DFT results

A W atom (in F4W; bonded to 4 F, and to 2 O of the surface) of the adsorbed product of the step WF5* → WF4* + F* (earlier: WF6 dissociates at its bond to F) on clean wurtzite ZnO(10-10) (coverage 0.75 per nm²) was studied in r2SCAN ΔSCF on r2SCAN+rVV10 geometries (remark: not checked against measurements; the product may have lower forms; less sure for a transition metal in a compound), where its W 4f7/2 BE shift, initial-state part (reference: W bonded to 6 F in gas-phase WF6) equals -1.97 eV.